{"formula": "In3BiSe6", "sg": "P21/m", "xc": "r2SCAN+rVV10", "splitting of the top two valence bands [eV]": 0.11}
{"formula": "C14H14O3", "sg": "P21", "xc": "r2SCAN+rVV10", "splitting of the top two valence bands [eV]": 0.00}
{"formula": "Sc3TlK2F12", "sg": "R-3m", "xc": "DFT (r2SCAN)", "splitting of the top two valence bands [eV]": 1.48}
{"formula": "HfPN3", "sg": "C2/c", "xc": "DFT (r2SCAN)", "splitting of the top two valence bands [eV]": 0.13}